Computed values

Within rev-vdW-DF2, GaPdBa [P21/c, monoclinic] (remark: doubtful: it includes the strain energy of another functional's geometry) is found to have a formation energy of -0.64 eV per atom.
LaCu3As2 [P-3m1, trigonal] was studied in DFT-LDA, where its formation energy equals -0.53 eV per atom.
Within WC, ZrAl2BaO6 [R32, rhombohedral] (remark: doubtful: it includes the strain energy of another functional's geometry) is found to have a formation energy of -3.09 eV per atom.
Au4SrSb4 [I4/m, tetragonal] was studied in PET-MAD-S 1.6 (machine-learned potential), where its formation energy equals -0.30 eV per atom.
Si7Ge5 [Cm, monoclinic] was studied in PET-OMAD-S (machine-learned potential), where its formation energy equals 0.20 eV per atom.
C10H6Br2AuI4N2 [P-1, triclinic] was studied in DFT (r2SCAN) (remark: doubtful: it includes the strain energy of another functional's geometry), where its formation energy equals 0.01 eV per atom.
Ba2PtNiO6 [Fm-3m] was studied in DFT (r2SCAN), where its formation energy equals -1.74 eV per atom.
CuNiZrSi2 [I-4m2, tetragonal] was studied in AM05, where its formation energy equals -0.76 eV per atom.
Within optPBE-vdW, B3AlN3Sb [Pm, monoclinic] (remark: doubtful: it includes the strain energy of another functional's geometry) is found to have a formation energy of -0.33 eV per atom.
Within MS1, Fe3CrTa4 [I4/mmm, tetragonal] (I4/mmm order with 42% unlike pairs) (remark: doubtful: it includes the strain energy of another functional's geometry) is found to have a formation energy of -0.18 eV per atom.
Within MACE-MPA-0 (machine-learned potential), PbSnBeMgAs4 [C2, monoclinic] (C2 order) is found to have a formation energy of -0.15 eV per atom.
Within DFT (r2SCAN), Sn2HfLa2 [Immm, orthorhombic] is found to have a formation energy of -0.62 eV per atom.
LiO8 [Cm, monoclinic] was studied in DFT (PBEsol), where its formation energy equals -0.38 eV per atom.
MgFr4P2 [R-3m, rhombohedral] was studied in hybrid DFT (HSE06), where its formation energy equals -0.28 eV per atom.
InNi3Ag [P-1, triclinic] was studied in DFT (PBEsol), where its formation energy equals 0.06 eV per atom.
Within hybrid DFT (HSE06), Tl4SiGeS10 [P1, triclinic] (remark: doubtful: it includes the strain energy of another functional's geometry) is found to have a formation energy of -0.22 eV per atom.
Mn2PbF6 [P-31m, trigonal] was studied in DFT (r2SCAN), where its formation energy equals -2.79 eV per atom.
Hf4SnBN4 [I4/m] was studied in SCAN+rVV10, where its formation energy equals -1.23 eV per atom.
Au6BBi2 [Fm-3m, cubic] was studied in LAK, where its formation energy equals 0.28 eV per atom.
Within DFT (PBEsol), RuAlO4 [P21/c] (remark: doubtful) is found to have a formation energy of -1.88 eV per atom.
Within PET-OMAD-S (machine-learned potential), Zr2TiC2 [P4/mbm] is found to have a formation energy of -0.54 eV per atom.
Within hybrid DFT (HSE06), NbTa [Pmm2, orthorhombic] (remark: doubtful: it includes the strain energy of another functional's geometry) is found to have a formation energy of 0.00 eV per atom.
Ba2N6IBr [Pm] was studied in DFT (PBEsol), where its formation energy equals -0.88 eV per atom.
Within DFT (r2SCAN), Ga2Zr6SO [Fm-3m] is found to have a formation energy of -0.94 eV per atom.